Al₇N₃Sb₄ (space group R3), with the lattice vectors of Ga₇N₃Sb₄ by r2SCAN => calculated band gap 1.00 eV
CsRb₂InI₆ (space group R3) by PET-MAD-S 1.6+D3(BJ) (machine-learned potential) => bulk modulus 11 GPa
YGa2AlN4 (space group Pmm2) by MS-PBEl => volume 12.7 Å³/atom
HfNb₂Si₂C₅ (space group R3m) by PET-OMat-S (machine-learned potential) => lowest optical phonon at the zone centre (negative if imaginary) 38.11 cm⁻¹
SnPb₅S₆ (space group P3̄1m) by optPBE-vdW => volume 27.4 Å³/atom
SO3 (space group P21/c) by PBE0-1/3 => calculated band gap 9.23 eV
Sr2SiF8 (space group C2/m) by HSE06 => calculated band gap 8.93 eV
Cu₂CoI₄ (space group I4̄2m) by PBEsol => mean electron effective mass 1.67 m_e
WPd₃ (space group I4/mmm), +1% uniaxial deformation along [110] by HISS => density of states within about 0.2 eV of the Fermi level 0.447 states/eV per atom, mean Fermi velocity 5.810 10⁵ m/s, energy relative to the unstrained cell 1.342 meV/atom, uniaxial stress, positive in tension 2.867 GPa
Ru₃PtGeSi₃ (space group P4mm) by PET-MAD-S 1.6 (machine-learned potential) => elastic constant C44 59.97 GPa, Poisson's ratio (Hill average) 0.338, longitudinal speed of sound in a polycrystal 5.391 km/s, transverse speed of sound in a polycrystal 2.669 km/s, elastic Debye temperature 377.5 K
YScPdCu (space group F4̄3m) by HISS => bulk modulus 91 GPa
HgPb₂ZnTe₄ (space group C2/m), with the lattice vectors of HgSn₂ZnTe₄ by r2SCAN => density of states within about 0.2 eV of the Fermi level 0.263 states/eV per atom